Computed values

* tetragonal CuHg₂GaS₄ (I-4, No. 82), Hg-site Ag (Ag_Hg) (site 2 of 2), 25% Ag: HSE theoretical widest band gap in the vicinity of the Fermi level 1.146 eV, theoretical E_LUMO − E_HOMO 0.000 eV